RhSF in P3m1 was studied in r2SCAN+rVV10, where its maximum phonon frequency equals 480 1/cm, its average phonon frequency equals 274 1/cm, its Debye temperature from the first moment of the phonon density of states equals 525 K, its widest gap in the phonon density of states equals 15 1/cm, its ZPVE equals 50.9 meV atom⁻¹ and its specific heat cv at 298 K equals 0.414 J g⁻¹ K⁻¹.
Within r2SCAN+rVV10, LiPSe₄Zn in I4̄, tetragonal is found to have a maximum phonon frequency of 462 1/cm, a highest long-wavelength LO phonon frequency ωLO of 455 1/cm, an average phonon frequency of 201 1/cm, a Debye temperature from the first moment of the phonon density of states of 386 K, a widest gap in the phonon density of states of 63 1/cm and a ZPVE of 37.4 meV atom⁻¹.
Within DFT (r2SCAN), Cr₈Cu₃Se₁₆Zn in R3m, rhombohedral is found to have a maximum phonon frequency of 283 1/cm, an average phonon frequency of 171 1/cm, a Debye temperature from the first moment of the phonon density of states of 329 K, a widest gap in the phonon density of states of 0 1/cm, a ZPVE of 31.9 meV atom⁻¹ and a specific heat cv at 298 K of 0.339 J g⁻¹ K⁻¹.
Within DFT (r2SCAN), AuBiOTe in P4/nmm, tetragonal (remark: has imaginary modes; may be too low, without LO-TO splitting) is found to have a maximum phonon frequency of 440 1/cm.
CdIn₄P₄Se in R3m, rhombohedral was studied in r2SCAN+rVV10, where its maximum phonon frequency equals 341 1/cm, its highest long-wavelength LO phonon frequency ωLO equals 339 1/cm, its average phonon frequency equals 189 1/cm, its Debye temperature from the first moment of the phonon density of states equals 363 K, its widest gap in the phonon density of states equals 70 1/cm and its ZPVE equals 35.2 meV atom⁻¹.
cesium hexachloroprotactinate(IV) in Fm3̄m, cubic was studied in r2SCAN+rVV10, where its maximum phonon frequency equals 309 1/cm, its average phonon frequency equals 120 1/cm, its Debye temperature from the first moment of the phonon density of states equals 230 K, its widest gap in the phonon density of states equals 117 1/cm, its ZPVE equals 22.3 meV atom⁻¹ and its specific heat cv at 298 K equals 0.304 J g⁻¹ K⁻¹.
Within DFT (r2SCAN), β-zinc tetraborate is found to have a maximum phonon frequency of 1355 1/cm, a highest long-wavelength LO phonon frequency ωLO of 1355 1/cm, an average phonon frequency of 656 1/cm, a Debye temperature from the first moment of the phonon density of states of 1259 K, a widest gap in the phonon density of states of 0 1/cm and a ZPVE of 122.0 meV atom⁻¹.
CuO₆RuTe in C2/c, monoclinic was studied in DFT (r2SCAN) (remark: may be too low, without LO-TO splitting), where its maximum phonon frequency equals 653 1/cm.
Cu₂MgSe₄Si in Pmn2₁, orthorhombic was studied in DFT (r2SCAN), where its maximum phonon frequency equals 436 1/cm, its highest long-wavelength LO phonon frequency ωLO equals 433 1/cm, its average phonon frequency equals 181 1/cm, its Debye temperature from the first moment of the phonon density of states equals 347 K, its widest gap in the phonon density of states equals 93 1/cm and its ZPVE equals 33.7 meV atom⁻¹.
Li₂O₇SrTa₂ in Cmcm, orthorhombic was studied in DFT (r2SCAN), where its maximum phonon frequency equals 923 1/cm, its average phonon frequency equals 348 1/cm, its Debye temperature from the first moment of the phonon density of states equals 667 K, its widest gap in the phonon density of states equals 7 1/cm, its ZPVE equals 64.6 meV atom⁻¹ and its specific heat cv at 298 K equals 0.404 J g⁻¹ K⁻¹.
Within r2SCAN+U, Al₄CoO₈Zn in F4̄3m, cubic is found to have a maximum phonon frequency of 814 1/cm, a highest long-wavelength LO phonon frequency ωLO of 811 1/cm, an average phonon frequency of 452 1/cm, a Debye temperature from the first moment of the phonon density of states of 867 K, a widest gap in the phonon density of states of 0 1/cm and a ZPVE of 84.0 meV atom⁻¹.
BiPtSc in F4̄3m, cubic was studied in DFT (r2SCAN) (remark: may be too low, without LO-TO splitting), where its maximum phonon frequency equals 243 1/cm.
Within DFT (r2SCAN), magnesium metastannate in R3c, rhombohedral is found to have a maximum phonon frequency of 728 1/cm, a highest long-wavelength LO phonon frequency ωLO of 728 1/cm, an average phonon frequency of 386 1/cm, a Debye temperature from the first moment of the phonon density of states of 740 K, a widest gap in the phonon density of states of 44 1/cm and a ZPVE of 71.7 meV atom⁻¹.
Se₅V in Cmcm, orthorhombic was studied in r2SCAN+rVV10 (remark: may be too low, without LO-TO splitting), where its maximum phonon frequency equals 341 1/cm.
Within DFT (r2SCAN), As₂CaHfO₈ in I4̄m2, tetragonal is found to have a maximum phonon frequency of 965 1/cm, a highest long-wavelength LO phonon frequency ωLO of 960 1/cm, an average phonon frequency of 405 1/cm, a Debye temperature from the first moment of the phonon density of states of 776 K, a widest gap in the phonon density of states of 209 1/cm and a ZPVE of 75.3 meV atom⁻¹.
Within DFT (r2SCAN), Ag₂S₂Sr in P3̄m1, trigonal is found to have a maximum phonon frequency of 275 1/cm, an average phonon frequency of 134 1/cm, a Debye temperature from the first moment of the phonon density of states of 257 K, a widest gap in the phonon density of states of 23 1/cm, a ZPVE of 24.9 meV atom⁻¹ and a specific heat cv at 298 K of 0.325 J g⁻¹ K⁻¹.
AlB2-type ZrB2 in P6/mmm was studied in DFT (r2SCAN), where its maximum phonon frequency equals 789 1/cm, its average phonon frequency equals 485 1/cm, its Debye temperature from the first moment of the phonon density of states equals 931 K, its widest gap in the phonon density of states equals 115 1/cm, its ZPVE equals 90.3 meV atom⁻¹ and its specific heat cv at 298 K equals 0.424 J g⁻¹ K⁻¹. Experimentally, ZrB2 (P6/mmm) has a Debye temperature of 585 K.
Al₂Hf₆N in Fm3̄m, cubic was studied in DFT (r2SCAN), where its maximum phonon frequency equals 501 1/cm, its average phonon frequency equals 181 1/cm, its Debye temperature from the first moment of the phonon density of states equals 348 K, its widest gap in the phonon density of states equals 222 1/cm, its ZPVE equals 33.8 meV atom⁻¹ and its specific heat cv at 298 K equals 0.181 J g⁻¹ K⁻¹.
Within DFT (r2SCAN), Ti₃W in Fm3̄m, cubic is found to have a maximum phonon frequency of 249 1/cm, an average phonon frequency of 153 1/cm, a Debye temperature from the first moment of the phonon density of states of 293 K, a widest gap in the phonon density of states of 0 1/cm, a ZPVE of 28.4 meV atom⁻¹ and a specific heat cv at 298 K of 0.289 J g⁻¹ K⁻¹.
Within r2SCAN+rVV10, C8H24O12Si8 in R-3 is found to have a maximum phonon frequency of 3136 1/cm, an average phonon frequency of 1026 1/cm, a Debye temperature from the first moment of the phonon density of states of 1968 K, a widest gap in the phonon density of states of 1569 1/cm, a ZPVE of 190.8 meV atom⁻¹ and a specific heat cv at 298 K of 1.10 J g⁻¹ K⁻¹.
Within r2SCAN+U, Ba₂La₂Mn₄O₁₁ in Cmmm, orthorhombic (remark: may be too low, without LO-TO splitting) is found to have a maximum phonon frequency of 679 1/cm.
columbite titania was studied in DFT (r2SCAN), where its maximum phonon frequency equals 850 1/cm, its highest long-wavelength LO phonon frequency ωLO equals 850 1/cm, its average phonon frequency equals 393 1/cm, its Debye temperature from the first moment of the phonon density of states equals 753 K, its widest gap in the phonon density of states equals 8 1/cm and its ZPVE equals 73.0 meV atom⁻¹. Measurements on TiO2 (tetragonal) find a Debye temperature of 760 K (single crystal).
Within DFT (r2SCAN), Cd2P3I in C2/c is found to have a maximum phonon frequency of 463 1/cm, an average phonon frequency of 194 1/cm, a Debye temperature from the first moment of the phonon density of states of 372 K, a widest gap in the phonon density of states of 78 1/cm, a ZPVE of 36.0 meV atom⁻¹ and a specific heat cv at 298 K of 0.304 J g⁻¹ K⁻¹.
ordered CdSnSb₀.₅P₁.₅ in C2, monoclinic was studied in r2SCAN+rVV10, where its maximum phonon frequency equals 344 1/cm, its highest long-wavelength LO phonon frequency ωLO equals 344 1/cm, its average phonon frequency equals 177 1/cm, its Debye temperature from the first moment of the phonon density of states equals 339 K, its widest gap in the phonon density of states equals 57 1/cm and its ZPVE equals 32.9 meV atom⁻¹.